Computed values

With HSE06, we obtain for Ag12TeO7 (R-3) a calculated Eg^SOC of 0.00 eV.